Simulation summary

| crystal | case | functional | remark | quadrupole coupling C_Q of ⁶⁷Zn [MHz] |
|---|---|---|---|---|
| amorphous ternary oxide containing gallium and zinc in a mole ratio of 1 to 1 | Zn atom (bonded to 4 O; 3.65 Å from the defect) (the higher in coupling of 2 such) at interstitial H (charge +1; as a hydroxyl; nearest metals Ga at 2.4 Å, Zn at 2.4 Å, Ga at 3.0 Å, Zn at 3.1 Å and Zn at 3.5 Å) | LAK on r2SCAN geometries | such values missed their lab check; a learned potential made the glass | 16.3 |